1. 3C-carborundum, iron dopant on a silicon site (Fe_Si), 3C polytype, charge -1, spin 5/2, about Td symmetry, nucleus: Fe with 4 C at 2.00 to 2.01 Å, part of the defect and with the most spin: r2SCAN on HSE06 geometries (remark: transition-metal guests' couplings missed their lab check; the orbital term is left out, and may be large) isotropic component of the ⁵⁷Fe A tensor -6.09 MHz, axial component T of the ⁵⁷Fe hyperfine tensor (A∥ = a_iso + 2T) 0.00 MHz
2. diamond cubic elemental silicon, gold-iron pair (Au_Si–Fe_i), charge +1, spin 1, about Cs symmetry, nucleus: Fe with 9 Si at 2.42 to 2.86 Å and 1 Au at 2.59 Å, part of the defect and with the most spin: DD-PBE0 on HSE06 geometries (remark: transition-metal guests' couplings missed their lab check; may be spin-contaminated; the orbital term is left out, and may be large) isotropic component of the ⁵⁷Fe A tensor -7.26 MHz, axial component T of the ⁵⁷Fe hyperfine tensor (A∥ = a_iso + 2T) 1.83 MHz